{"formula": "GdScO3", "sg": "P63cm", "case": "temperature: 300, grain: 20", "xc": "GGA-PBEsol", "share of the heat-carrying phonons' scattering that is by four-phonon collisions at 300 K by the Boltzmann equation in PBEsol [%]": 4.1, "free path beyond which half of the heat is carried at 300 K by the Boltzmann equation in PBEsol [nm]": 82.5}
{"formula": "SrPd3O6", "sg": "Cmmm, no. 65", "case": "temperature: 300", "xc": "GGA-PBEsol", "share of the heat-carrying phonons' scattering that is by four-phonon collisions at 300 K by the Boltzmann equation in PBEsol [%]": 7.1, "free path beyond which half of the heat is carried at 300 K by the Boltzmann equation in PBEsol [nm]": 123.2}
{"formula": "Gd3SbO3", "sg": "C2/m", "case": "temperature: 300", "xc": "GGA-PBEsol", "share of the heat-carrying phonons' scattering that is by four-phonon collisions at 300 K by the Boltzmann equation in PBEsol [%]": 8.9, "free path beyond which half of the heat is carried at 300 K by the Boltzmann equation in PBEsol [nm]": 27.1}
{"formula": "Ni4Nb2O9", "sg": "P-3c1, no. 165", "case": "temperature: 300, grain: 20", "xc": "GGA-PBEsol", "share of the heat-carrying phonons' scattering that is by four-phonon collisions at 300 K by the Boltzmann equation in PBEsol [%]": 7.0, "free path beyond which half of the heat is carried at 300 K by the Boltzmann equation in PBEsol [nm]": 38.5}